Computed values

Calculations on F1 K1 O4 S1 Zn1 (space group #15) with r2SCAN+D3(BJ)-ATM (remark: doubtful) yield a directionally averaged hole effective mass (harmonic mean) of 3.218 mₑ.

With PBEsol, we obtain for Cd4 S1 Se2 Te1 (space group #8) a directionally averaged hole effective mass (harmonic mean) of 0.145 mₑ, a modulus of rigidity (Hill average) of 15.47 GPa, a VRH Young's modulus of 42.13 GPa, a highest Γ-point phonon frequency of the simulation cell of 264.7 1/cm, a Poisson's ratio (Voigt–Reuss–Hill average) of 0.362 and a speed of sound (longitudinal, polycrystalline) of 3.582 km s⁻¹.

Calculations on Ga2 In2 S3 Se1 (space group #160) with r2SCAN+D3(BJ)+SOC yield a directionally averaged hole effective mass (harmonic mean) of 0.414 mₑ.

Calculations on CaSF (space group C2/m) with r2SCAN (remark: doubtful) yield a directionally averaged hole effective mass (harmonic mean) of 1.155 mₑ.

Calculations on Al1 Cl6 K2 Li1 (space group #225) with r2SCAN (remark: doubtful) yield a directionally averaged hole effective mass (harmonic mean) of 1.271 mₑ.

With LDA, we obtain for Br5 Cl1 Cs2 Li4 (space group #121) (remark: doubtful) a directionally averaged hole effective mass (harmonic mean) of 1.349 mₑ.

Calculations on gallium tantalate (space group #65) with r2SCAN yield a directionally averaged hole effective mass (harmonic mean) of 1.745 mₑ.

With LDA, we obtain for Bi3SbTe4I4 (space group P3m1) a directionally averaged hole effective mass (harmonic mean) of 0.580 mₑ, a modulus of rigidity (Hill average) of 14.95 GPa, a VRH Young's modulus of 37.67 GPa, an elastic stiffness constant C11 of 56.46 GPa, an elastic stiffness constant C12 of 16.33 GPa and an elastic stiffness constant C13 of 16.03 GPa.

Calculations on Ag4 Br5 Na1 (space group #139) with r2SCAN yield a directionally averaged hole effective mass (harmonic mean) of 0.727 mₑ.

Calculations on Cd3 Nb2 O8 (space group #12) with r2SCAN yield a directionally averaged hole effective mass (harmonic mean) of 2.030 mₑ.

Calculations on Cs1 O6 Sb1 Te1 (space group #149) with PBEsol yield a directionally averaged hole effective mass (harmonic mean) of 2.638 mₑ, a modulus of rigidity (Hill average) of 23.83 GPa, a VRH Young's modulus of 62.06 GPa, an elastic stiffness constant C11 of 150.2 GPa and an elastic stiffness constant C12 of 73.22 GPa.

With TASK, we obtain for Ag1 Al1 Se2 Si1 Te2 (space group #5) (remark: doubtful) a directionally averaged hole effective mass (harmonic mean) of 1.067 mₑ.